formula  symmetry  case  method  remark  result
near-interface oxygen vacancy at SiO2/4H-SiC(11-20)  -  2.2 Å into the amorphous SiO2 from interface 2, at a site bonded to 2 Si, Fermi level at the VBM of 4H-SiC, against O2 molecules  HSE06  one site in one model; not checked against measurements  formation energy (charge +1) 7.13 eV; formation energy (charge 0) 5.72 eV
Ru(hfac)2 adsorbed on Ru(0001)  -  hfac: hexafluoroacetylacetonate  RPBE//rev-vdW-DF2  the same calculation in rev-vdW-DF2 missed its lab check  formation energy (against Ru(s), H2O(g), CH4(g), HF(g) and H2(g)) 23.91 eV
α-ZrSi  Pnma  r2SCAN structure, axes b < c < a  PBEsol + Boltzmann transport with a constant mean free path  the same calculation in r2SCAN missed its lab check; a component's sign depends on the scattering that is assumed  ordinary weak-field Hall coefficient at 295 K (negative if electron-like) (field along a) -6.79 ×10⁻¹⁰ m³/C; ordinary weak-field Hall coefficient at 295 K (negative if electron-like) (field along b) -18.5 ×10⁻¹⁰ m³/C; ordinary weak-field Hall coefficient at 295 K (negative if electron-like) (field along c) -1.16 ×10⁻¹⁰ m³/C; ordinary weak-field Hall coefficient at 295 K (negative if electron-like) (averaged over directions) -8.82 ×10⁻¹⁰ m³/C
C  Fd-3m, No. 227  intrinsic-type stacking fault on the (111) plane, image separation of 47 Å  TASK on r2SCAN geometries  not checked against measurements; a shift away from the gap comes only from the repetition  calculated band gap narrowing 0.011 eV; valence band edge relative to the perfect crystal's 0.048 eV; conduction band edge relative to the perfect crystal's 0.036 eV
low quartz (SiO2)  -  platinum dopant on a silicon site (Pt_Si), charge +1, spin 1/2, about C2 symmetry, nucleus: O with 1 Si at 1.68 Å and 1 Pt at 1.88 Å, 1.88 Å from the atom with the most spin, mean of 2 alike  r2SCAN on HSE06 geometries  the ground state is unsure  quadrupole coupling eQVzz/h of ¹⁷O -9.96 MHz; net spin on the atom (in its Voronoi cell) 0.192 electrons
Σ9 (111)/(-1-15)[1-10] asymmetric tilt grain boundary in CsCl-type NiAl  -  -  r2SCAN  -  radius of the largest interstitial hole, to the nearest nucleus 2.07 Å
zinc blende ZnSe  F-43m, No. 216  hydrogen interstitial paired with a hydrogen interstitial (H_i–H_i), minimum-energy configuration at every charge state  r2SCAN  not checked against measurements  lowest principal value of the elastic dipole (positive if it expands the crystal) (charge 0) 2.4 eV; middle principal value of the elastic dipole (positive if it expands the crystal) (charge 0) 2.9 eV; highest principal value of the elastic dipole (positive if it expands the crystal) (charge 0) 2.9 eV
amorphous In-Ga mixed oxide with a molar In-to-Ga ratio of 3:1  -  12 O atoms (those within 4 Å of the defect) at an O vacancy holding one H (charge +1; as H on metal; the missing O was bonded to 4 In; nearest metals In at 2.0 Å, In at 2.4 Å, In at 2.5 Å, In at 2.6 Å and In at 3.2 Å)  r2SCAN  not checked against measurements; a learned potential made the glass; without the cell's charged background, about 0.2 eV higher per unit of positive charge  mean initial-state O 1s binding-energy shift (relative to the same atoms without the defect) 0.05 eV
tetragonal PbTiO3  -  yttrium dopant on a lead site (Y_Pb)  r2SCAN with HSE06 band edges  a further charge may be stable; this method missed its lab check  highest stable charge 1 e; lowest stable charge 0.00 e
reaction W(CH3C(CH2)(CH3)N)((CH3)3CN)(N(CH3)2)2* → W((CH3)3CN)(N(CH3)2)2* + CH3C(CH2)(CH3)N* on W(110)  -  -  RPBE//rev-vdW-DF2  this method puts whole depositions too far uphill  reaction energy (each species adsorbed separately) -1.61 eV
Si2Cl6 adsorbed on Si(111)-(1×1)-H with monolayer H termination of the top Si atoms  -  intact molecule, surface coverage 0.87 nm^-2  r2SCAN+rVV10  not checked against measurements  adsorption energy (negative if bound) -0.31 eV
gas-phase reaction InHMe2 → InHMe + Me  -  -  PBE0-D3(BJ)  -  In-C distance to the leaving ligand in the reactant 2.159 Å; total Wiberg-Mayer bond order to the leaving ligand 0.87; relaxed force constant of the bond that breaks 190 N/m; Bader charge on the leaving ligand in the reactant -0.40 e; electronic dissociation energy to unrelaxed fragments 308 kJ/mol
gas-phase dissociative electron attachment e⁻ + GeCl3(dmp) → GeCl2(dmp) + Cl⁻  -  dmp: 3-dimethylaminopropyl  ωB97M-V//ωB97X-D3(BJ)  not checked against measurements  thermochemical threshold energy at 0 K 0.19 eV
MgF2 surface with (110) orientation  -  reaction Mg(CH3)* + F* → Mg vacancy + MgF(CH3)(g) at a top Mg atom (originally bonded to 5 F), lateral cell area of 1.58 nm²  r2SCAN+rVV10  not checked against measurements; a state may be metastable  desorption energy of the etch product 4.69 eV
β-Si3N4  P63/m, No. 176  carbon interstitial (C_i), +3 charge state, S = 1/2, symmetry close to Cs  r2SCAN on HSE06 geometries  -  net spin on all the C atoms 0.55 electrons; net spin on all the N atoms 0.34 electrons; net spin on all the Si atoms 0.11 electrons
TiNi2Cu  Pmmn, No. 59  top surface (011), transport within that plane at right angles to [100], monocrystalline, completely diffuse boundary scattering, cell chosen with a < b  r2SCAN + a Boltzmann size-effect model  not checked against measurements; its bulk resistivity comes from a calculation that missed its lab check  square-wire resistivity at 295 K (5 nm wide) 55.1 μΩ cm; square-wire resistivity at 295 K (10 nm wide) 36.8 μΩ cm; square-wire resistivity at 295 K (20 nm wide) 27.5 μΩ cm